{"compound": "GaN", "system": "S-vacancy pair (S_N–V_Ga), charge +1, spin 3/2, about C3v symmetry, nucleus: N with 4 Ga at 1.94 to 1.96 Å, 2.98 Å from the atom with the most spin, mean of 6 alike", "method": "DD-PBE0 on HSE06 geometries", "remark": "the ground state is unsure", "a_iso(¹⁴N) [MHz]": 1.26, "axial part b of the ¹⁴N hyperfine interaction (A∥ = a_iso + 2b) [MHz]": 0.74, "¹⁴N nuclear quadrupole coupling constant [MHz]": -0.07, "Voronoi spin population of the atom [electrons]": 0.038}
{"compound": "tetragonal SrTiO3", "space_group": "I4/mcm", "system": "Ru-for-Ti substitution (Ru_Ti), charge -1, spin 1/2, about C4h symmetry, nucleus: O with 1 Ti at 1.89 Å, 1 Ru at 2.00 Å and 3 Sr at 2.68 to 2.85 Å, 2.0 Å from the atom with the most spin, mean of 4 alike", "method": "HSE06", "remark": "some of the distortion may be the host's own", "isotropic part of the ¹⁷O hyperfine tensor [MHz]": -0.77, "anisotropic ¹⁷O hyperfine coupling constant b (A∥ = a + 2b) [MHz]": -6.90, "electric quadrupole interaction constant eQV_zz/h of O-17 [MHz]": -3.12, "η": 0.27, "Voronoi spin population of the atom [electrons]": 0.048, "spin-up minus spin-down p occupation in the atom's PAW sphere [electrons]": 0.029}
{"compound": "Ti2AlC", "space_group": "P63/mmc", "system": "Ni-for-C substitution (Ni_C)", "method": "optB86b-vdW on r²SCAN geometries", "remark": "not checked against measurements", "defect formation energy of dissolved Ni, carbon chemical potential from diamond, Ni from its bulk [eV]": 3.13}
{"compound": "the gas-phase ion-pair formation e⁻ + MnEt(CO)5 → Mn(CO)5⁻ + C2H5⁺ + e⁻", "method": "r²SCAN-D4//ωB97X-D3(BJ)", "remark": "not checked against measurements; the double hybrid and the other functionals disagree", "0 K thermochemical limit for the reaction [eV]": 7.10}
{"compound": "reaction [Mn(H2O)6]³⁺ + NO3⁻ ⇌ [Mn(HNO3)(OH)(H2O)4]²⁺ + H2O in aqueous solution", "system": "ligand, in any protonation state: nitrate", "method": "PBE0-D3(BJ)/SMD//B3LYP-D4 with no outer waters", "remark": "the same calculation in ωB97M-V/SMD missed its lab check; the method's mean absolute error on like measurements is 10.0 log units", "binding constant expressed as log10 K at 25 °C": 5.2}
{"compound": "(10-10)-oriented AlN functionalized with a single OH at every surface Al site and a single H at every surface N site", "system": "reaction O-H* + AlMe3 → O-AlMe2* + CH4 (first ligand exchange), in-plane supercell area of 0.93 nm²", "method": "HSE06-D3(BJ)//r²SCAN+rVV10", "remark": "r2SCAN+rVV10 missed its lab check on barriers", "transition-state energy above the adsorbed reactants [eV]": 0.69, "barrier height measured from the separated reactants [eV]": -0.82, "activation barrier for the reverse reaction, starting from the adsorbed products [eV]": 2.23}
{"compound": "interstitial O in the near-interface region of the Al2O3/GaN(0001) system", "system": "2.2 Å into the GaN from interface 1, the Ga face, (0001), of GaN against Al2O3, bonded to 4 Ga at charge +2, bonded to 3 Ga at charge -2", "method": "HSE06", "remark": "one site in one model; includes a wider rearrangement of the stack; the defect moves or rebonds away from this site; its depth differs with its charge; this method missed its lab check; includes rebonding", "vertical transition level relative to the valence band maximum of GaN, q = +2 → +1 [eV]": 2.50, "relaxation energy after the vertical transition from charge +2 to +1 [eV]": 1.54, "configuration-coordinate difference ΔQ between the +2 and +1 charge states [amu^½ Å]": 19.8}
{"compound": "[RhCl(PF3)2]2 + N2H4 thermal ALD of Rh on an Rh(111) substrate", "system": "doses: 10 Pa for 2 s then 100 Pa for 10 s, with 5 s purges", "method": "a mean-field microkinetic model on optB88-vdW//rev-vdW-DF2 (worse than guessing on published processes)", "remark": "this model missed its lab check; unlimited, CVD-like growth from an endless supply of gas, with solid Rh2P favoured; not yet steady", "net Rh atom uptake per ALD cycle at 400 °C [atoms/nm²]": 2.4}
{"compound": "the gas-phase protolysis RuF5 + CH3CH(CH3)OH → Ru(CH3CH(CH3)O)F4 + HF", "method": "transition-state theory with Eckart tunneling on r²SCAN-D4//ωB97X-D3(BJ)", "remark": "the same calculation in ωB97M-V missed its lab check on rates; in ωB97M-V at 300 °C it's limited by collisions, so only an upper bound; overstated, as the saddle lies below the reactants", "log10 of the bimolecular rate constant in cm³/(molecule·s) at 100 °C (high-pressure limit)": -9.5, "log10 of the bimolecular rate constant in cm³/(molecule·s) at 200 °C (high-pressure limit)": -9.4, "log10 of the bimolecular rate constant in cm³/(molecule·s) at 300 °C (high-pressure limit)": -9.4, "log10 of the bimolecular rate constant in cm³/(molecule·s) at 400 °C (high-pressure limit)": -9.4}
{"compound": "hydroxylated m-HfO2(-111), OH_t = 2.3 nm⁻² and OH_br = 2.3 nm⁻² (t = terminal, br = bridging)", "system": "reaction O-H* + V(NMe2)4 → O-V(NMe2)3* + HNMe2 (first ligand exchange), A = 1.31 nm² per surface cell", "method": "HSE06-D3(BJ)//r²SCAN+rVV10", "remark": "r2SCAN+rVV10 missed its lab check on barriers; a lower path may exist", "transition-state energy relative to the adsorbed state [eV]": 0.33, "ETS − E(separated reactants) [eV]": -1.22, "Ea,rev (from adsorbed products) [eV]": 1.02}
{"compound": "reaction Ru(EtCp)2(g) + Al(CH3)3(g) → RuAl(s) + 14/3 CH3CCH(g) + 11/12 C2H4(g) + 7/6 CH4(g)", "method": "optB88-vdW//rev-vdW-DF2", "remark": "this method missed its lab check, putting depositions too far uphill", "electronic energy of reaction [eV]": 7.15, "Gibbs free energy of reaction at 200 °C and 1 bar partial pressure of each gas [eV]": 2.98, "Gibbs free energy of reaction at 300 °C and 1 bar partial pressure of each gas [eV]": 2.19, "Gibbs free energy of reaction at 400 °C and 1 bar partial pressure of each gas [eV]": 1.42}
{"compound": "charge-compensated Al-doped tetragonal Hf0.5Zr0.5O2 (P42/nmc) with Al on 12.5% of cation sites and vacancies on 3.12% of O sites", "system": "on a (001) polar-phase template at +2% epitaxial strain, in its own energetically favored orientation, one Hf14Zr14Al4O62 quasirandom configuration", "method": "HSE06 on r²SCAN+rVV10 geometries", "remark": "the same calculation in r2SCAN+rVV10 missed its lab check; the tetragonal cell is distorted, and is tetragonal only on average", "energy difference ΔE w.r.t. the monoclinic (m) film [meV per formula unit]": 51.7}
{"compound": "amorphous In-Zn oxide (In:Zn = 1:5)", "system": "O atom (bonded to 4 Zn; 1.69 Å from the defect) at an O vacancy (charge +2; the missing O was bonded to 1 In and 3 Zn; nearest metals Zn at 1.7 Å, Zn at 1.9 Å, Zn at 2.5 Å, In at 2.7 Å and Zn at 3.3 Å)", "method": "HSE06 on r²SCAN geometries", "remark": "such values missed their lab check; a learned potential made the glass; includes a lasting rearrangement of the glass", "C_Q (e²qQ/h) of ¹⁷O [MHz]": -3.12}
{"compound": "amorphous In-Ga-Zn oxide (In:Ga:Zn = 4:1:1)", "system": "O atom (bonded to 1 In and 2 Zn; 2.87 Å from the defect) at an O vacancy holding two H (charge 0; as two H on metals; the missing O was bonded to 3 In and 1 Zn; nearest metals In at 2.2 Å, Zn at 2.2 Å, In at 2.3 Å, In at 2.5 Å and Ga at 3.2 Å)", "method": "HSE06 on r²SCAN geometries", "remark": "such values missed their lab check; a learned potential made the glass", "C_Q (e²qQ/h) of ¹⁷O [MHz]": 4.69}
{"compound": "β-Ga2O3", "system": "Fe-Mg pair (Fe_Ga–Mg_Ga), charge 0, spin 2, on the Ga site with 6 O at a mean 2.00 Å and the Ga site with 6 O at a mean 2.00 Å, about C1 symmetry, nucleus: Fe with 6 O at 1.79 to 2.10 Å, part of the defect and with the most spin", "method": "r²SCAN on HSE06 geometries", "Voronoi spin population of the atom [electrons]": 3.434}
{"compound": "hydroxylated wurtzite ZnO(0001), with 5.6 bridging OH per nm²", "system": "reaction O-H* + O-InMe2* → (O)2InMe* + CH4 (later ligand exchange; following O-H* + InMe3 → O-InMe2* + CH4; the grafted In is bonded to one O and one OH of the surface), 1.08 nm² cell", "method": "ωB97M-V//r²SCAN+rVV10", "remark": "not checked against measurements; may be largely strain; the polar slab has an unscreened field", "energy change of reaction, final state = separated products [eV]": 0.49, "energy of reaction to the adsorbed products (desorption not included) [eV]": 0.24, "E_des of the gaseous product [eV]": 0.26}
{"compound": "the reaction MoO(acac)* → Mo(acac)* + O* on Mo(110)", "system": "acac: acetylacetonate", "method": "harmonic transition-state theory on rev-vdW-DF2", "remark": "this method missed its lab check on barriers", "log10 k_fwd (s⁻¹) at 200 °C": 3.1, "log10 k_fwd (s⁻¹) at 300 °C": 4.9, "log10 k_fwd (s⁻¹) at 400 °C": 6.1, "log10 of the reverse rate constant in s⁻¹ at 300 °C, per site at unit coverages": 6.9}
{"compound": "dehydrated a-SiO2 surface carrying free OH groups (1.4 per nm²) alongside strained, exposed Si atoms", "system": "surface Si atom (bonded to 4 O, and to N of the adsorbate; 1.4 Å below the adsorbate-free surface's top heavy atom) beside intact adsorbed SiH(NMe2)3, surface coverage 0.69 nm⁻²", "method": "r²SCAN on r²SCAN+rVV10 geometries", "remark": "one small patch, and a learned potential made the glass; the surface is metastable, as it has a lower form; at best metastable, as a reacted form is lower", "Bader charge on Si in the ground state [e]": 3.20, "QTAIM charge of Si in the presence of the core hole, including the hole's charge [e]": 3.21}
{"compound": "Re_6 cluster on 1L-MoSe2", "system": "most stable structure located, not reacted with the substrate", "method": "HSE06+D3(BJ)//r²SCAN+rVV10", "remark": "the same calculation in r2SCAN+rVV10 missed its lab check", "per-atom atomization energy of the supported cluster, to free atoms and the bare surface [eV]": 4.29}
{"compound": "V_Ge near the SiO2/Ge(001) interface", "system": "7.7 Å on the Ge side of interface 1, site bonded to 4 Ge atoms", "method": "HSE06", "remark": "one site in one model", "net magnetic moment (spin only) in charge state -1 [μB]": 1, "d(Ge–Ge), shortest across the vacancy in the -1 charge state [Å]": 3.22, "peak single-atom spin from Hirshfeld population analysis, on Ge, in the -1 charge state [μB]": 0.26}
{"compound": "V_Ge near the HfO2/Ge(001) interface", "system": "4.7 Å into the germanium beneath its HfO2-covered top (001) surface (interface 1), position bonded to 4 Ge", "method": "TASK", "remark": "one site in one model; one charge is only metastable; the same calculation in HSE06 missed its lab check", "+2/+1 CTL with respect to the VBM of Ge [eV]": -0.50, "+1/0 CTL with respect to the VBM of Ge [eV]": -0.76}
{"compound": "clean (11-20) surface of the 4H polytype of SiC", "system": "C atom (in C4H12NSi; bonded to 3 H and N; one of 2 alike) of reacted SiMe3(NMe2) (split into C4H12NSi (on C and Si) and CH3 (on Si)), surface coverage 0.93 nm⁻²", "method": "HSE06 ΔSCF on r²SCAN+rVV10 geometries", "remark": "not checked against measurements; other products may be lower", "shift in carbon 1s binding energy from its value for C bonded to 3 H and one N in N,N-dimethyltrimethylsilylamine vapour [eV]": 0.02}
{"compound": "R3m γ-InSe with 6.25% Zn_In (Zn concentration 1.1×10²¹ cm⁻³)", "system": "bulk, neutral dopants in a periodic supercell, site with 3 Se and 1 In neighbors below the layer midplane (along z), pristine r2SCAN+rVV10 lattice constants, 3m site symmetry, SOC neglected", "method": "TASK on r²SCAN+rVV10 geometries", "remark": "not checked against measurements; another form is close in energy, and other methods may prefer it", "spectral weight of the unfolded band at the Fermi surface [%]": 63, "relative Zn weight in the band's Fermi-surface states [%]": 6.1, "projected weight of the undoped band on the atom to be replaced, at the Fermi surface [%]": 1.8}
{"compound": "bare Ru(0001)", "system": "band of the Zn-C stretch of CH2 bonded to C and Zn (one mode per cell) at the reacting site before the step ZnEt* → Zn* + Et* (earlier: ZnEt2 dissociates at its bond to Et), 1.0 nm² cell", "method": "PBEsol", "remark": "such values missed their lab check in r2SCAN+rVV10", "harmonic frequency [1/cm]": 503}
{"compound": "H at an interstitial site in amorphous In-Sn-Zn oxide (In:Sn:Zn = 1:1:1 at. ratio)", "system": "150-atom model no. 5", "method": "HSE06 (relaxed in HSE06)", "remark": "a learned potential made the glass; not checked against measurements; the RPA puts such levels lower in energy", "charge transition level ε(+1/-1) below the CBM using the lowest-energy site of each charge state (-1 state restricted to the hydride) [eV]": -0.98, "defect level +1/-1 below EC (positive = below the CBM), with each charge state at its minimum-energy site [eV]": -0.62}
{"compound": "(2×2) phase of fcc-site O on Ir(111) at 1/4 ML coverage", "system": "C atom (bonded to 3 H and N) of intact adsorbed MeNH2, surface coverage 0.98 nm⁻²", "method": "r²SCAN ΔSCF on r²SCAN+rVV10 geometries", "remark": "not checked against measurements", "core-level C 1s binding-energy shift (relative to C bonded to 3 H and N in gaseous MeNH2, after adding the adsorbate-free surface's work function) [eV]": -0.40, "initial-state part of the C 1s shift (relative to C bonded to 3 H and N in gaseous MeNH2, after adding the adsorbate-free surface's work function) [eV]": 1.88, "final-state (screening) part of the C 1s shift (relative to C bonded to 3 H and N in gaseous MeNH2, after adding the adsorbate-free surface's work function) [eV]": -2.28}
{"compound": "ZrN (100) surface, bare before adsorption, with 28.6 × 10¹⁴ H atoms/cm² adsorbed", "system": "surface area of 0.84 nm² per cell", "method": "r²SCAN+rVV10", "remark": "a rebuilt layer, which a real surface needn't reach", "mean Bader charge of lifted surface N bonded to 2 H from the added atoms, before modification [e]": -1.93, "mean Bader charge on the modified surface, lifted N bonded to 2 added H [e]": -1.32, "N–Zr bond length before modification, averaged over the intact back bonds of raised surface N bonded to 2 added H [Å]": 2.294, "mean interatomic distance r(N–Zr) in the modified structure for intact back bonds of outward-displaced surface N coordinated by 2 added H [Å]": 2.240}
{"compound": "anatase TiO2 with 2 Ti replaced by W and 1 Ti vacancy per 16 f.u.", "system": "relaxed to zero stress, lowest-energy configuration sampled, SG C2, axes as in ideal anatase, a ≤ b", "method": "LDA", "remark": "not checked against measurements; includes local shifts around the defects", "mean polar off-centring of titanium along the a axis [Å]": 0.008, "mean polar off-centring of titanium along the b axis [Å]": 0.008, "average c-axis polar displacement of titanium atoms [Å]": 0.000, "ionic polarization calculated from formal charges [μC/cm2]": 2.6}
{"compound": "Na2Si2O5 glass", "system": "one triplet O2 molecule, at one cell's bottleneck, in a ring of 1 Na, 5 Si and 6 O atoms, centred 1.99 Å from the nearest atom of the undisturbed glass, closest contact O to Na 2.40 Å", "method": "PBE0-D3(BJ) on r²SCAN+rVV10 geometries", "remark": "not checked against measurements; a learned potential made the glass; bonds of the glass change; the search can miss sites where the gas takes an electron or reacts", "permeation activation energy EP (maximum along the most favorable pathway through the glass, measured from the free gas) [eV]": 1.57, "diffusion energy barrier ΔE_diff (top of the easiest pathway through the glass, with the lowest-energy site as zero) [eV]": 1.51}
{"compound": "hydroxylated hexagonal La2O3(0001), with 10.0 OH per nm²", "system": "reaction O-H* + O-AlMeCl* → (O)2AlCl* + CH4 (later ligand exchange; following O-H* + AlMe2Cl → O-AlMeCl* + CH4; the grafted Al is bonded to one O and one OH of the surface), 1.20 nm² cell", "method": "transition-state theory on RPBE//r²SCAN+rVV10", "remark": "r2SCAN+rVV10 missed its lab check on barriers", "log10 of the rate constant in s⁻¹ at 100 °C": -8.2, "log10 of the rate constant in s⁻¹ at 200 °C": -3.7, "log10 of the rate constant in s⁻¹ at 300 °C": -0.8, "log10 of the rate constant in s⁻¹ at 400 °C": 1.2}
{"compound": "amorphous gallium-zinc oxide (1:2 Ga:Zn)", "system": "O atom (bonded to 1 Ga and 3 Zn; 3.44 Å from the defect) at interstitial H (charge -1; as a hydroxyl; nearest metals Zn at 2.2 Å, Zn at 2.4 Å, Zn at 2.4 Å, Zn at 2.5 Å and Zn at 2.6 Å)", "method": "r2SCAN", "remark": "not checked against measurements; a learned potential made the glass; metals trap two of the electrons, and in HSE06 such forms are almost never as stable as charge +1; includes a lasting rearrangement of the glass; without the cell's charged background, about 0.2 eV higher per unit of positive charge; with the core hole its sign may differ", "initial-state O 1s core-level binding energy shift relative to the O average in the defect-free film [eV]": 0.02, "O 1s binding energy shift in the initial-state approximation, relative to the same atom without the defect [eV]": -0.16}
{"compound": "single Nb adatom at a close-packed step of Au(100)", "method": "PBEsol", "remark": "the same calculation in r2SCAN+rVV10 missed its lab check on metal adatoms; the adatom is metastable, as it's lower once it enters or rearranges the surface", "step-foot adsorption energy, E_ads = E(slab+atom) − E(slab) − E(atom) [eV]": -5.594}